monoclinic hafnia, copper-scandium pair (Cu_i–Sc_Hf), charge -1, spin 1/2, about C1 symmetry, nucleus: Cu with 3 O at 1.94 to 2.27 Å, 1 Sc at 2.58 Å and 3 Hf at 2.58 to 2.75 Å, part of the defect and with the most spin | DFT-HSE06 (remark: transition-metal guests' couplings missed their lab check; this charge is never the stable one) | A_iso(⁶³Cu): 1939 MHz | anisotropic part (A∥ − A_iso)/2 of the ⁶³Cu hyperfine interaction: 45.4 MHz
A-type lanthana, lanthanum-site copper (Cu_La), charge +1, spin 1/2, about C1 symmetry, nucleus: Cu with 4 O at 1.84 to 1.88 Å and 2 La at 3.21 Å, part of the defect, 3.65 Å from the atom with the most spin | PBEsol on HSE06 geometries (remark: transition-metal guests' couplings missed their lab check; a lower, rearranged state exists) | A_iso(⁶³Cu): -5.47 MHz | anisotropic part (A∥ − A_iso)/2 of the ⁶³Cu hyperfine interaction: 1.67 MHz